Calculated properties

CoNiB2 (Amm2) / SCAN (remark: doubtful: it includes the strain energy of another functional's geometry) / mixing enthalpy with respect to Cmcm CoB and Cmcm NiB 8.701 meV/atom